compound & space group & system & functional & remark & result \\
\hline
4H-SiC & - & V_{C}-Ga_{Si} associate, 4H polytype, charge 0, spin 1/2, on the hexagonal site of Si and the quasi-cubic site of C, about Cs symmetry, nucleus: Si with 3 C at 1.87 to 1.89 Å, with the most spin & hybrid DFT (HSE06) & - & net spin within the atom's Voronoi cell 0.384 electrons; net s-electron spin within the atom's projector augmented-wave sphere 0.045 electrons; p-orbital spin population in the atom's PAW sphere 0.142 electrons; d contribution to the site's PAW-sphere spin magnetisation 0.004 electrons \\
ordered Hf0.5Zr0.5O2 & Pc, monoclinic & Sr_{Hf}-La_{Zr} associate, polar orthorhombic phase, Hf and Zr in alternate (001) planes, charge 0, spin 1/2, about C1 symmetry, nucleus: Hf with 7 O at 2.06 to 2.23 Å, 3.19 Å from the atom with the most spin & r²SCAN on HSE06 geometries & the defect's images may have set the spin's place & net spin within the atom's Voronoi cell -0.006 electrons \\
baddeleyite-type HfO2 & - & Sn_{Hf}-S_{O} associate, charge +1, spin 1/2, on the O site with 3 Hf at a mean 2.08 Å, about C1 symmetry, nucleus: Sn with 5 O at 2.01 to 2.22 Å and 1 S at 2.33 Å, part of the defect, 2.33 Å from the atom with the most spin & PBEsol on HSE06 geometries & this charge is never the stable one & net spin within the atom's Voronoi cell 0.003 electrons \\
hexagonal La2O3 & P-3m1, trigonal & Sr_{La}-F_{O} associate, charge +1, spin 1/2, on the O site with 6 La at a mean 2.73 Å, about C1 symmetry, nucleus: La with 7 O at 2.31 to 2.83 Å, 2.83 Å from the atom with the most spin & hybrid DFT (HSE06) & a lower, rearranged state exists & net spin within the atom's Voronoi cell -0.002 electrons; p-orbital spin population in the atom's PAW sphere 0.001 electrons; d contribution to the site's PAW-sphere spin magnetisation -0.002 electrons; N_f↑ − N_f↓ in the atom's PAW sphere 0.001 electrons \\
Si & - & Se_{Si}-In_{Si} associate, charge 0, spin 1/2, about C3v symmetry, nucleus: Si with 3 Si at 2.34 Å and 1 Se at 2.48 Å, with the most spin, mean of 3 alike & hybrid DFT (HSE06) & probably depends on the cell's size & net spin within the atom's Voronoi cell 0.121 electrons; net s-electron spin within the atom's projector augmented-wave sphere 0.004 electrons; p-orbital spin population in the atom's PAW sphere 0.040 electrons; d contribution to the site's PAW-sphere spin magnetisation 0.001 electrons \\
diamond-cubic Ge & Fd-3m & Pt on Ge's site, at the measured lattice, charge -1, spin 1/2, about Cs symmetry, nucleus: Ge with 4 Ge at 2.44 to 2.46 Å, 3.87 Å from the atom with the most spin, mean of 2 alike & DD-PBE0 on HSE06 geometries & sensitive to the k-mesh & net spin within the atom's Voronoi cell 0.020 electrons \\
rutile SnO2 & P42/mnm, tetragonal & In_{Sn}-In_{Sn} associate, charge 0, spin 1, about Cs symmetry, nucleus: Sn with 6 O at 2.05 to 2.08 Å, 7.4 Å from the atom with the most spin, mean of 2 alike & PBEsol on HSE06 geometries & not a gapped ground state in this method & net spin within the atom's Voronoi cell -0.001 electrons \\